compound & system & method & remark & energy change on moving the solute from its most stable bulk Cu site to the most stable segregation site (negative if bound) [eV] \\
\hline
Ni at the Σ13 (320)[001] symmetric tilt grain boundary in fcc Cu & 1.45 solute atoms per nm² & DFT-PBEsol & the same calculation in r2SCAN missed its lab check; the solute's site lies off the boundary plane & 0.00 \\